H_i defect in amorphous In-Hf-Zn oxide, cation ratio In:Hf:Zn = 3:1:2 was studied in HSE06 (relaxed in HSE06) (remark: a learned potential made the glass; not checked against measurements), where its standard deviation over sites of the lowest single-hop barrier (charge +1, the proton moves to another O) equals 0.24 eV.
the fluorine-on-oxygen substitutional defect in amorphous indium-gallium-zinc oxide (In:Ga:Zn molar ratio of 1:1:2) was studied in DD-PBE0 (remark: a learned potential made the glass; not checked against measurements; a lower hop is often missed; one hop doesn't show how mobile it is; the sites that gave a value needn't be typical), where its standard deviation over sites of the lowest single-hop barrier (charge +1, F moves to another place) equals 0.45 eV.
Within HISS, interstitial Cl in amorphous In-Ga-Zn oxide (In:Ga:Zn = 1:4:1) (remark: a learned potential made the glass; not checked against measurements; a lower hop is often missed; one hop doesn't show how mobile it is) is found to have a standard deviation over sites of the lowest single-hop barrier (charge -1, Cl moves to another place) of 0.67 eV.
Within HISS, F on O's site in amorphous InGaZnO4 of low density (5.53 g/cm³) (remark: a learned potential made the glass; not checked against measurements; a lower hop is often missed; one hop doesn't show how mobile it is; the sites that gave a value needn't be typical) is found to have a standard deviation over sites of the lowest single-hop barrier (charge +1, F moves to another place) of 0.67 eV.
interstitial hydrogen in amorphous indium tungsten oxide (In:W = 14:1) was studied in r²SCAN (remark: a learned potential made the glass; not checked against measurements; in r2SCAN it would probably ionise first at most sites), where its standard deviation over sites of the lowest single-hop barrier (charge -1, H moves among the metals) equals 0.36 eV.
Cl on O's site in amorphous In-Ga-Zn oxide (In:Ga:Zn = 5:1:6) was studied in HSE06 (relaxed in HSE06) (remark: a learned potential made the glass; not checked against measurements; a lower hop is often missed; one hop doesn't show how mobile it is; the sites that gave a value needn't be typical), where its standard deviation over sites of the lowest single-hop barrier (charge +1, Cl moves to another place) equals 0.81 eV.
oxygen vacancy in amorphous In–Hf–O (In:Hf = 5:1) was studied in DD-PBE0 (remark: a learned potential made the glass; not checked against measurements), where its standard deviation over sites of the lowest single-hop barrier (charge +2, the vacancy moves) equals 0.31 eV.
Within HISS, interstitial H in amorphous In-Sn-Zn oxide (In:Sn:Zn = 1:1:1) (remark: a learned potential made the glass; not checked against measurements; in r2SCAN it would probably ionise first at some sites; a larger cell would probably lower r2SCAN's barrier at some sites) is found to have a standard deviation over sites of the lowest single-hop barrier (charge -1, H moves among the metals) of 0.59 eV.